First-principles data

Barium replacing silicon in zircon-type ZrSiO4 was studied in DD-RSH-CAM, where its max. stable charge state q equals 3 e and its lowest stable defect charge state equals -2 e.
Within HSE06, Sr on Ge's site in cristobalite-like GeSe2 (I-42d) (remark: a further charge may be stable) is found to have a max. stable charge state q of 2 e and a lowest stable defect charge state of -2 e.